1. self-trapped hole center in the peroxide configuration (q = +2) in amorphous In-Ga-Zn oxide (2:3:1 cation ratio), on atoms within a few Å of an O site at the top of the valence band, originally bonded to Ga at 1.89 Å, Zn at 2.12 Å, In at 2.24 Å, In at 2.33 Å: DD-PBE0 (remark: a learned potential made the glass; not checked against measurements, and a related check on crystals missed; one site in one model) trap depth Ec − Et (+2/0) 2.48 eV, trap level Et − Ev (+2/0) 1.26 eV
2. amorphous In-Zn oxide (In:Zn = 1:5), O atom (bonded to 1 In and 3 Zn; 3.33 Å from the defect) at interstitial H (charge -1; as a hydroxyl; nearest metals Zn at 2.3 Å, Zn at 2.3 Å, Zn at 2.6 Å, Zn at 2.7 Å and Zn at 2.9 Å): DFT (r2SCAN) (remark: not checked against measurements; a learned potential made the glass; it may ionize in a larger cell; metals trap two of the electrons, and in HSE06 such forms are almost never as stable as charge +1; without the cell's charged background, about 0.2 eV higher per unit of positive charge; with the core hole its sign may differ) initial-state O 1s binding energy relative to the average for oxygen in the defect-free film -0.75 eV, initial-state O 1s core-level shift (CLS) from the same atom's binding energy in the pristine structure -0.15 eV
3. surface reaction HI_ads + O_ads → OH_ads + I_ads on Rh(111): r2SCAN+rVV10//rev-vdW-DF2 (remark: not checked against measurements; the slab's lower magnetic state isn't used) reaction energy with each species adsorbed separately -1.98 eV
4. amorphous SiO2 with 4.1 OH per nm², etch step (*O)3Si(OH) + HF(g) + HF(g) → (*O)3SiF + HF(g) + H2O(g) (HF replacing OH, with a second HF as the proton's relay), at a site where one Si atom starts bonded to O at 1.60, O at 1.63, O at 1.64, O at 1.64 Å, 1.45 nm² cell: rev-vdW-DF2//r2SCAN+rVV10 (remark: not checked against measurements; one patch of a glass that a learned potential made; one site of one small amorphous model; the surface is metastable, as it has a lower form) initial-state coadsorption energy E_coads for both molecules (negative values indicate binding) -1.20 eV, reaction energy from the separated reactants to the separated products -0.24 eV, E(adsorbed products) − E(separated reactants) -1.55 eV, energy required to desorb both product molecules into the gas phase 1.31 eV
5. gas-phase reaction Ni(EtCp)2 → Ni(EtCp) + EtCp: rev-vdW-DF2//PBE0-D3(BJ) (remark: not checked against measurements) reaction enthalpy ΔrH at T = 298 K 346.4 kJ mol⁻¹
6. zinc-blende AlP, Ta_{Al} center, charge state 0, 2 unpaired spins, defect concentration 1e20 cm⁻³: PBEsol (partly with r2SCAN force constants) + T-matrix and Boltzmann transport (remark: the same calculation in r2SCAN missed its lab check; leaves out scattering by the defect's spin or reorientation) relative lowering of the 300 K lattice thermal conductivity 61 %, increase in inverse thermal conductivity at 300 K 19 m K/kW
7. isolated neutral Ga–Sb atom pair, lowest electronic state found, unrestricted calculation: scalar-relativistic Hartree-Fock (remark: unlike r2SCAN's) number of unpaired electrons (nα − nβ) at r = 0.4 Å 2, number of unpaired electrons (nα − nβ) at r = 0.6 Å 2, number of unpaired electrons (nα − nβ) at r = 2 Å 2
8. aqueous-phase silicon–nitrogen bond scission by two HF in silicon nitride modeled as the Si(NH₂)₃-NH₂ cluster, associative mechanism, 3 additional explicit waters, preformed etchant complex at 1 mol/L: LC-ωPBE-D3(BJ)/SMD//B3LYP-D4 (remark: this method missed its lab check; the change with temperature is unreliable; ωB97M-V's Si-N barriers are far below those from measured etch rates) log10 of the per-bond transition state theory rate in s⁻¹ at 80 °C with 1 M preformed etchant complex 6.1
9. gas-phase dissociation HiPr-fmd⁺ → iPr-fmd⁺ (rearranged) + H, parent molecule: N,N'-diisopropylformamidine: ωB97M-V//ωB97X-D3(BJ) (remark: not checked against measurements) dissociation energy (T = 0 K) 1.83 eV
10. reactant complex of the gas-phase insertion Pt(CH3)3Cp + SiH2 → Pt(SiH2CH3)(CH3)2Cp, multiplicity: singlet: r2SCAN-D4//ωB97X-D3(BJ) (remark: not checked against measurements) relative enthalpy at 298 K (vs. separated reactants) -33.9 kJ mol⁻¹
11. substrate-free film of 3 cation planes cut parallel to (110) from a halite-type ZnO crystal (Fm-3m), no adsorbates: r2SCAN+rVV10 (remark: this method missed its lab check; it may have no barrier to the lower form; only metastable) interlayer relaxation between cation layers 1 and 2 relative to the bulk (numbered from the surface, averaged over both faces) -5.5 %
12. Au on Ru's site in amorphous Ru50Ta50, mean over sites: PBEsol on r2SCAN geometries (remark: not checked against measurements; a learned potential made the glass; only 1 site gave a value; sites were chosen for an easy hop of the host's atom) dopant–vacancy pair binding energy, adjacent Ru vacancy, positive if attractive 0.25 eV, energy barrier for hopping into an adjacent Ru vacancy 0.83 eV
13. gas-phase abstraction Pt(CH3)2(cod) + CH3 → Pt(cyclo[CH2CH2CHCHCH2CHCHCH])(CH3)2 + CH4, cod: 1,5-cyclooctadiene: r2SCAN-D4//ωB97X-D3(BJ) (remark: the same calculation in ωB97M-V missed its lab check on transition metals' reaction enthalpies) enthalpy change of the reaction at 298 K -69.3 kJ mol⁻¹
14. orthorhombic Ni₂Si [Pnma, orthorhombic], 0.2 atomic percent excess silicon: PBEsol + dilute-defect thermodynamics (remark: the same calculation in r2SCAN missed its lab check on diffusion in compounds) effective activation energy for Ni vacancy-mediated diffusion along the a axis at 300 °C (formation + migration) 1.51 eV, apparent a-axis diffusion activation energy at 300 °C, Si antisite–vacancy complex mechanism, formation plus migration 1.33 eV, effective activation energy for Ni interstitial-mediated diffusion along the a axis at 300 °C (formation + migration) 4.42 eV, effective activation energy for Si interstitial-mediated diffusion along the a axis at 300 °C (formation + migration) 3.59 eV
15. pristine ruthenium (0001) substrate, surface Ru atom (bonded to 9 Ru, and to S of the adsorbate; 0.1 Å above the adsorbate-free surface's top heavy atom; one of 2 alike) beside intact adsorbed MeSH, at a coverage of 0.99/nm²: RPBE ΔSCF on r2SCAN+rVV10 geometries (remark: its lab check passed, but had no case like this; at best metastable, as a reacted form is lower) binding energy Eb of the ruthenium 3d5/2 level with respect to the Fermi energy after calibration to one experimental line 279.76 eV, Ru 3d5/2 relative binding energy (substrate line set to zero) -0.23 eV
16. O₂_i molecule in a-In-Ga-Zn-O at an In:Ga:Zn atomic ratio of 3:1:1, next to a void, where at charge 0 it settles as triplet-state O₂, both O atoms lacking metal bonds, Fermi level at the bottom of the conduction band, O₂ gas as the reference state: DFT (r2SCAN) (remark: a learned potential made the glass; not checked against measurements, and a related check on crystals missed; without dispersion; one site in one model) E_form, charge state 0 0.51 eV, E_form, charge state -1 0.72 eV, E_form, charge state -2 0.67 eV
17. Si(100)-(2×1), with one H on each dimer atom, reaction Si-H* + Ru(EtCp)2 → Si-Ru(EtCp)* + EtCpH (Ru(EtCp)2 = bis(ethylcyclopentadienyl)ruthenium) at a full inhibitor layer of butylphosphonic acid (bound by BuPO3H2 + H* → PC4H10O3* + H2; 5.1 per nm²), less one molecule per cell,, 1.18 nm² cell, gas at 10 Pa: transition-state theory on r2SCAN+rVV10 (remark: not checked against measurements; a structure isn't fully relaxed; a surface atom is drawn up, over an unknown barrier; from a constrained structure, not a true saddle; its electronic state is in doubt; other bonds change too; with estimated vibrations) log10 of the prefactor of the reaction from the adsorbed state in s⁻¹ at 250 °C 11.1, lg(k/s⁻¹) for the reaction starting from the adsorbed state, 250 °C -55.0
18. Ir(111) slab with a p(2×2) array of O adatoms in threefold fcc positions (¼ monolayer), F atom (bonded to B, and to Ir of the surface) of intact adsorbed BF3, at a coverage of 0.98/nm²: r2SCAN ΔSCF on r2SCAN+rVV10 geometries (remark: not checked against measurements; a bond of the surface opens) F 1s binding energy shift relative to F bonded to B in gas-phase BF₃ (work function of the adsorbate-free surface added) -4.76 eV, initial-state contribution to the fluorine 1s chemical shift from fluorine bonded to boron in BF₃ vapour, corrected by adding the adsorbate-free substrate's work function -0.71 eV, F 1s BE shift due to final-state effects, referenced to F bound to B in BF₃ vapor (WF of the adsorbate-free surface added to the BE) -4.05 eV
19. SiCl2F adsorbed on Si-terminated ZrSi2(021) (axes c < a < b): RPBE//rev-vdW-DF2 (remark: the same calculation in rev-vdW-DF2 missed its lab check) formation energy w.r.t. HF(g) + SiH₄(g) + HCl(g) + H₂(g) -2.84 eV
20. gas-phase dissociative electron attachment e⁻ + ZnMe(CH2Ph) → Zn(CH2Ph) + CH3⁻: PBE0-D3(BJ)//ωB97X-D3(BJ) (remark: not checked against measurements) thermochemical reaction threshold ΔE(0 K) 3.01 eV
21. aqueous conversion of [Ru(C2H5O7P2)(OH)(H2O)3]⁻ (octahedral, doublet, ligand bound by 2 phosphoryl O, protonated at alcohol O and phosphoryl O) to [Ru(C2H4O7P2)(H2O)3]⁻ (octahedral, doublet, ligand bound by 1 alcohol O and 2 phosphoryl O, protonated at phosphoryl O), balanced by liquid water; ligand, in any protonation state: 1-hydroxyethane-1,1-diphosphonate: PBE0-D3(BJ)/SMD//B3LYP-D4 with no outer waters (remark: not checked against measurements) standard Gibbs energy change at 25 °C 5.8 kJ mol⁻¹
22. surface reaction SiH₃Br_ads → SiH₂Br_ads + H_ads on single-crystal W(110): r2SCAN+rVV10//rev-vdW-DF2 (remark: the same calculation in rev-vdW-DF2 missed its lab check; it probably has a faster way to split) forward barrier Ea,fwd, referenced to the adsorbed reactant 0.02 eV, transition-state energy relative to the gas-phase reactant -3.23 eV
23. acetylacetone (enol) adsorbed on hydroxylated bixbyite In2O3(111), with 3.4 bridging OH per nm², coverage 0.56 per nm², reacted: split into C5H7O2 (on In) and H (on O), 1 O-H bond opened: r2SCAN+rVV10 (remark: not checked against measurements; other products may be lower) ΔE_ads, reactive, from the gas phase (exothermic < 0) -1.81 eV
24. bare TiN (100) substrate, C atom (bonded to 3 H and C; one of 2 alike) of intact adsorbed iPrOH, at a coverage of 0.86/nm²: r2SCAN on r2SCAN+rVV10 geometries ground-state partial charge on C from Bader analysis 0.08 e, spread of the C 1s initial-state shifts across like atoms (highest minus lowest) 0.21 eV